crystal  space group  functional  formation energy [eV per atom]
Tl2PbGeBr6  No. 146  DFT (PBEsol)  -0.87
MnRu2Bi  No. 225  OFR2  0.23
MgCu2SiS2Se2  No. 42  optB88-vdW  -0.70
CsRbPdF4  No. 47  SevenNet-l3i5 (machine-learned potential)  -2.20